We ran r²SCAN+rVV10 on PbTlSeCl (R3m, No. 160) and found that its valence-band hole effective mass within the ab plane is 0.47 m0 and its effective mass of holes in the c direction is 0.30 m0.